First-principles data

## BiSbS2Te in Cm
HSE06+D3(BJ) results
volume: 26.1 Å³/atom